Calculated properties

Calculations on Mn on In's site in bixbyite In2O3 (Ia-3) (C2-symmetric In site, charge +2, 2 unpaired electrons, no free-carrier scattering, 1e20 defects/cm³) with HSE06 (partly with r²SCAN force constants) + T-matrix and Boltzmann transport (remark: the same calculation in r2SCAN missed its lab check on dopants that give free carriers; the defect's scattering is probably a little low; leaves out scattering by the defect's spin or reorientation) yield an average inverse relaxation time for phonon-defect scattering at 0.5 THz (force-constant change ΔK only) of 0.062 ns⁻¹, an average inverse relaxation time for phonon-defect scattering at 1 THz (force-constant change ΔK only) of 1.0 ns⁻¹, an average inverse relaxation time for phonon-defect scattering at 1.5 THz (force-constant change ΔK only) of 5.8 ns⁻¹, an average inverse relaxation time for phonon-defect scattering at 2 THz (force-constant change ΔK only) of 28 ns⁻¹, an average inverse relaxation time for phonon-defect scattering at 3 THz (force-constant change ΔK only) of 140 ns⁻¹ and an average inverse relaxation time for phonon-defect scattering at 4 THz (force-constant change ΔK only) of 110 ns⁻¹.
With HSE06 (partly with r²SCAN force constants) + T-matrix and Boltzmann transport, we obtain for C at an interstitial site in zincite (ZnO) (net charge +1, 1 unpaired e⁻, 1E20 defects/cc, free-carrier scattering omitted) (remark: the same calculation in r2SCAN missed its lab check on dopants that give free carriers; the defect's scattering is probably a little low; leaves out scattering by the defect's spin or reorientation; from a small supercell, whose images affect the defect strongly; the longest shear waves are probably too slow; rough, as an atom is too loosely held to be harmonic) an average inverse relaxation time for phonon-defect scattering at 0.5 THz (force-constant change ΔK only) of 0.070 ns⁻¹ and an average inverse relaxation time for phonon-defect scattering at 1 THz (force-constant change ΔK only) of 0.78 ns⁻¹.